r²SCAN on HSE06 geometries run on beta-silicon nitride, point defect V_{Si}, charge -3, spin 1/2, about Cs symmetry, nucleus: N with 3 Si at 1.72 to 1.78 Å, 2.83 Å from the atom with the most spin (remark: in a test radical the isotropic part was over 25% off the all-electron value) finished: ¹⁴N isotropic hyperfine coupling constant = 3.69 MHz, dipolar hyperfine coupling T of ¹⁴N (A∥ = A_iso + 2T) = 0.87 MHz
HSE06 on r²SCAN geometries run on amorphous InZnO_x (In/Zn = 1/2), In atom (bonded to 6 O; 2.64 Å from the defect) at interstitial H (charge +1; as a hydroxyl; nearest metals Zn at 2.5 Å, Zn at 2.6 Å, In at 2.6 Å, In at 2.6 Å and Zn at 2.8 Å) (remark: such values missed their lab check, which had only other elements; a learned potential made the glass) finished: indium-115 quadrupolar coupling C_Q = -90 MHz
r²SCAN+rVV10//rev-vdW-DF2 run on the reaction C2H6* → 2 CH3* on Si-terminated C49-TiSi2(021) (axes a < c < b) (remark: not checked against measurements) finished: ΔE_r (each adsorbed species calculated separately) = -1.27 eV
ωB97M-V//r²SCAN+rVV10 run on amorphous SiO2 with 4.1 OH per nm², reaction OH* + triazole → C2H2N3* + H2O (triazole = 1,2,4-triazole), 1.45 nm² cell (remark: not checked against measurements; one patch of a glass that a learned potential made; the slab has a lower form) finished: reaction energy to the adsorbed products, relative to the separated reactants = -0.21 eV, ΔE, separated reactants → separated products = 0.46 eV, energy of the separated products relative to the separated reactants, with surface annealing = 0.25 eV, gaseous product desorption energy = 0.67 eV
HSE06 on r²SCAN geometries run on amorphous In-Ga-Zn-O (In:Ga:Zn = 5:1:3), In atom (neighbours O at 2.11, 2.17, 2.17, 2.18, 2.29 and 2.32 Å; nearest metal Zn at 3.25 Å; 5.1 Å from the defect) at an O vacancy (charge +1; the missing O was bonded to 3 In and 1 Zn; nearest metals In at 1.9 Å, In at 2.1 Å, In at 2.7 Å, Zn at 2.7 Å and In at 3.6 Å) (remark: a learned potential made the glass; it may ionize in a larger cell; this form is never the stable one in HSE06) finished: s contribution to the local spin moment in the PAW sphere = 0.003 electrons, p component of the local spin magnetization in the PAW sphere = 0.001 electrons, local d spin magnetization in the PAW sphere = 0.001 electrons
r²SCAN on r²SCAN+rVV10 geometries run on hydroxylated m-ZrO2(-111) at a bridging OH coverage of 4.5 nm⁻², intact adsorbed SiMe3(NMe2), θ = 0.75 nm⁻² (remark: a bond of the surface opens) finished: ΔE_vac relative to the adsorbate-free surface = -0.35 eV
r²SCAN run on single Ga impurity atom in fluorosilicate glass (FSG) (SiOF) with 7% F, charge state q = +1, electron chemical potential at midgap, average over the cells' most stable sites (remark: not checked against measurements; the glass is a bond-switching model) finished: formation energy in the Ga-rich limit (bulk Ga reference) = 0.97 eV, E_sol vs. isolated Ga atom = -1.86 eV
PBEsol ΔSCF on r²SCAN+rVV10 geometries run on clean (111) surface of copper, C atom (in CCl2; bonded to 2 Cl) of reacted CCl4 (split into CCl2 (on Cu) and 2 × Cl (on Cu)), θ = 1.14 nm⁻² (remark: not checked against measurements; other products may be lower) finished: shift in C 1s core ionisation energy (binding energy plus adsorbate-free surface work function) relative to carbon attached to 4 Cl in CCl4 gas = -7.28 eV